formula; space group; theory; remark; ΔE vs. P3121 order [meV per atom]
GaTaO₄; No. 5; LDA; -; -18.23
BPO4; C2; revPBE+D3(BJ); doubtful: it includes the strain energy of another functional's geometry; 206.5